Calculated properties

We ran DFT (PBEsol) on a neutral Na interstitial in RbNaIrF6 (space group P312) (27-atom cell) and found that its M<sub>tot</sub> per cell is 2 μ_B and its highest spin moment of any atom is 0.382 μ_B. We ran DFT (PBEsol) on a neutral silver-on-platinum antisite (Ag<sub>Pt</sub>) (next to 3 Ag and 9 Pt) in monoclinic Pt<sub>3</sub>Ag (space group #12) (36-atom cell) (remark: doubtful: it relaxed to a cell whose proportions differ from the given one's by over 8%) and found that its density of states N(E) averaged over approximately E<sub>F</sub> ± 0.4 eV is 1.056 states/eV per atom. We ran DFT (r2SCAN) on the (100) surface of Ca2MgPAs (space group Cmc21) (8.4 Å film) and found that its valence band maximum below the vacuum level is 3.84 eV. We ran DFT (r2SCAN) on tetragonal BaCaAsF (space group #129) and found that its volume per atom is 26.8 A^3/atom. When a neutral oxygen interstitial (O<sub>i</sub>) in trigonal Zr<sub>2</sub>O (space group #162) (27-atom cell) is calculated with DFT (r2SCAN), the density of states N(E) averaged over approximately E<sub>F</sub> ± 0.4 eV is 0.377 states/eV per atom. We ran MGGAC on Hf substituting for Ru in SrRuO3 (space group I4/mcm) (1 in 8) and found that its density of states N(E) averaged over approximately E<sub>F</sub> ± 0.4 eV is 0.229 states/eV per atom, its spin polarisation in the vicinity of the Fermi level is -97.14 %, its M<sub>tot</sub> per cell is 14 μ_B and its highest spin moment of any atom is 1.601 μ_B. When arsenic on the oxygen site (As<sub>O</sub>) (site 3 of 3) in hexagonal perovskite Ba<sub>5</sub>Ta<sub>4</sub>O<sub>15</sub> (1 in 15) is calculated with DD-r2SCANH (remark: doubtful), the M<sub>tot</sub> per cell is 0.000 μ_B and the highest spin moment of any atom is 0.000 μ_B. When arsenic on the sulfur site (As<sub>S</sub>) (next to 5 Gd) in monoclinic GdS<sub>2</sub> (space group #14) (1 in 16) is calculated with DFT (PBEsol), the M<sub>tot</sub> per cell is 55 μ_B and the highest spin moment of any atom is 6.918 μ_B. When tetragonal Ca<sub>2</sub>Au<sub>2</sub>Zn (100) (space group #127) (11.0 Å film) is calculated with sX-LDA (remark: doubtful: it includes the strain energy of another functional's geometry), the surface energy is 0.82 J m-2. We ran r2SCAN+D3(BJ) on monoclinic VAlO<sub>3</sub> (space group #11) (remark: not the ground state) and found that its formation energy per atom is -2.86 eV atom⁻¹. When phosphorus on the selenium site (P<sub>Se</sub>) in tetragonal AuGaSe<sub>2</sub> (space group #84) (1 in 16) is calculated with r2SCAN+D4 (remark: doubtful: it relaxed to a cell whose proportions differ from the given one's by over 8%), the M<sub>tot</sub> per cell is 1 μ_B and the highest spin moment of any atom is 0.341 μ_B. When the neutral magnesium vacancy (V<sub>Mg</sub>) (next to 1 La, 6 Mg and 3 Rh) in triclinic Mg<sub>9</sub>LaRh<sub>3</sub> (space group #2) (26-atom cell, from the pure elements) is calculated with rev-vdW-DF2 (remark: doubtful: it includes the strain energy of another functional's geometry), the E<sub>f</sub> is 1.08 eV. When tetragonal HfZrSi<sub>2</sub>O<sub>8</sub> (space group #82) is calculated with DFT (r2SCAN) (remark: doubtful: it includes the strain energy of another functional's geometry), the formation energy per atom is -3.43 eV atom⁻¹. When orthorhombic ZrTiAs<sub>2</sub>Te<sub>2</sub> (space group #44) is calculated with DFT (r2SCAN), the density of states N(E) averaged over approximately E<sub>F</sub> ± 0.4 eV is 0.209 states/eV per atom. When WIr2Pd (space group P-6m2) (under +0.75% of biaxial strain in the (0001) plane) is calculated with DFT (PBEsol), the density of states N(E) averaged over approximately E<sub>F</sub> ± 0.4 eV is 0.767 states/eV per atom. We ran rVV10 on monoclinic SnSe (space group #11) and found that its m<sub>e</sub>* is 0.21 m_e.